DFT results

Al2SiTe (space group I-42d), neutral missing Te atom by r2SCANh -> ΔM_tot per vacancy 0.00 Bohr magnetons
CIPS (CuInP2S6) (space group Cc) by DFT (r2SCAN) -> E_f -0.45 eV/atom
TaNb2B4 (space group Immm), (017) surface by DFT (r2SCAN) -> E_vac − EF 4.09 eV
Fe13Ge2 (space group P-1) by DFT (r2SCAN) -> average volume per atom 11.9 Å³/atom
Bi5TiNbWO15 (space group Cc) by DFT (r2SCAN) -> average volume per atom 13.6 Å³/atom
ilmenite-type cobalt titanate by DFT (r2SCAN) -> bulk modulus 197 GPa
La2OSeF2 (space group R-3m) by hybrid DFT (HSE06) -> calculated lowest direct bandgap 4.01 eV, calculated electronic band gap Eg with SOC included 3.62 eV
strontium nitride (Sr3N2) (space group Ia-3) by DFT (r2SCAN) -> average volume per atom 23.0 Å³/atom
Mn3Nb6O11 (space group P-3m1) by DFT (r2SCAN) -> E_f -2.37 eV/atom
NaSbBr4(010) surface (space group C2/c) by r2SCAN+rVV10 -> ionisation energy 6.91 eV
Cs2KSb2Cl9 (space group P-3m1) by r2SCAN+rVV10 -> theoretical density 3.27 g/cc, formation energy with respect to competing phases 22 meV/atom, E_coh 3.09 eV/atom
CaPd2Cu (space group I4/mmm) by DFT (r2SCAN) -> bulk modulus 100 GPa